First-principles data

Q: What does PBEsol on HSE06 geometries give for F on O's site next to Mg on Hf's site in HfO2 [Pca21] (charge 0, spin 1/2, on the O site with 3 Hf at a mean 2.10 Å, about C1 symmetry, nucleus: Hf with 7 O at 2.02 to 2.27 Å, 2.27 Å from the atom with the most spin) (remark: this charge is never the stable one; the electron may be partly the host's own; the isotropic part lacks core polarization)?
A: The A_iso(¹⁷⁷Hf) is -12.0 MHz and the ¹⁷⁷Hf dipolar HFC A_dip (A∥ = A_iso + 2A_dip) is -0.34 MHz.

Task: estimate the PBEsol on HSE06 geometries result for Ge on Hf's site in HfSiO4 [I41/amd] (charge +1, spin 1/2, about C1 symmetry, nucleus: Hf with 8 O at 2.06 to 2.37 Å, 2.16 Å from the atom with the most spin) (remark: the isotropic part lacks core polarization).
Answer: A_iso(¹⁷⁷Hf) -11.0 MHz and ¹⁷⁷Hf dipolar HFC A_dip (A∥ = A_iso + 2A_dip) 0.21 MHz

Task: estimate the PBEsol on HSE06 geometries result for a defect pair of a F dopant on an O site and a N dopant on an O site (F_O–N_O) in ordered Hf₀.₅Zr₀.₅O₂ [Pc] (polar orthorhombic phase, Hf and Zr in alternate (001) planes, charge +1, spin 1/2, on the O site with 1 Hf and 2 Zr at a mean 2.11 Å and the O site with 2 Hf and 1 Zr at a mean 2.11 Å, about C1 symmetry, nucleus: Hf with 1 N at 2.11 Å and 6 O at 2.12 to 2.23 Å, 2.11 Å from the atom with the most spin) (remark: this charge is never the stable one; the isotropic part lacks core polarization).
Answer: A_iso(¹⁷⁷Hf) -20.8 MHz and ¹⁷⁷Hf dipolar HFC A_dip (A∥ = A_iso + 2A_dip) 0.48 MHz

Task: estimate the HSE06 result for Hf on Al's site next to Si on Al's site in α-Al2O3 [R-3c] (charge +1, spin 1/2, about C3 symmetry, nucleus: Hf with 6 O at 2.04 to 2.07 Å, part of the defect, 2.7 Å from the atom with the most spin) (remark: this charge is never the stable one; the isotropic part lacks core polarization).
Answer: A_iso(¹⁷⁷Hf) 0.30 MHz and ¹⁷⁷Hf dipolar HFC A_dip (A∥ = A_iso + 2A_dip) 4.17 MHz